In2GaAlO6 (P-6m2) (+1.6% uniaxial strain along [0001], other dimensions held) was studied in SCAN, where its CBM effective mass equals 0.24 m0.
orthorhombic TaSbO₅ (Cmmm) (external pressure of 20 GPa) was studied in GGA-PBEsol, where its volume equals 15.6 Å³/atom.
rhombohedral CoNiSi₄ (R3̄m) (external pressure of 1.5 GPa) was studied in GGA-PBEsol, where its volume equals 12.5 Å³/atom.
rhombohedral Al₃LuO₆ (R3) was studied in r²SCAN, where its hole conductivity effective mass (directional harmonic mean) equals 2.403 m0.